Simulation summary

At the MACE-MPA-0 (machine-learned potential) level, Na6PO5Br in F-43m shows a lowest optical phonon at the zone centre (negative if imaginary) of 55.44 cm⁻¹.

At the MACE-MPA-0 (machine-learned potential) level, RuNiCoGa in F-43m shows a lowest optical phonon at the zone centre (negative if imaginary) of 140.6 cm⁻¹.